Computed values

* non-crystalline SiO₂ with 4.1 surface OH groups per square nanometer, reaction O-[C5H13O2Si]* + MoO2Cl2 → O-MoOCl2(O[C5H13O2Si])* at a full inhibitor layer of trimethoxy(propyl)silane (bound by Si(nPr)(OMe)3 + H* → SiC5H13O2* + CH4O; 2.8 per nm²), less one molecule per cell,, supercell area of 1.45 nm²: optB88-vdW//r2SCAN+rVV10 (remark: not checked against measurements; one patch of a glass that a learned potential made; the slab has a lower form) reaction energy (from the separated reactants to the adsorbed products) -0.30 eV
* CH₃C(N)NH₂(ads) → CH₃C(N)NH(ads) + H(ads) on CoAl(110) with mixed Al/Co termination: r2SCAN+rVV10//rev-vdW-DF2 (remark: not checked against measurements; the slab's lower magnetic state isn't used) reaction energy (each species adsorbed separately) -0.47 eV
* pristine Mo(110), reaction imidazole → C3H3N2* + H* (by C-H scission), supercell area of 1.12 nm²: rev-vdW-DF2//r2SCAN+rVV10 (remark: not checked against measurements) reaction energy (from the separated reactants to the adsorbed products, with the surface annealed) -2.91 eV
* Si₀.₅Ge₀.₅(100)-(2×1) slab with one H adsorbed on each atom of the surface dimers, reaction Ge-H* + PH3 → Ge-PH2* + H2, supercell area of 1.22 nm²: optB88-vdW//r2SCAN+rVV10 (remark: not checked against measurements; one random arrangement of the alloy) reaction energy (from the separated reactants to the adsorbed products) -0.46 eV, reaction energy (from the separated reactants to the separated products) -0.41 eV, desorption energy of the gaseous product 0.05 eV